Computed values

We ran DFT-r2SCAN on Sc2CoNi3 [R-3m] and found that its Co–Ni nearest-neighbor distance is 2.42 angstrom and its Sc–Ni nearest-neighbor distance is 2.84 angstrom.

When ZnNiPdF6 [P-31c] is calculated with DFT-HSE06, the calculated smallest direct band-gap energy Eg,dir is 4.21 eV.